Simulation summary

[DFT-r2SCAN] B16MgN16 in P3m1, neutral N-site vacancy: ΔM_tot per vacancy = 0.00 μ_B
[DFT-r2SCAN] Ag2Be3O4 in R-3m, neutral O-site vacancy: ΔM_tot per vacancy = 0.00 μ_B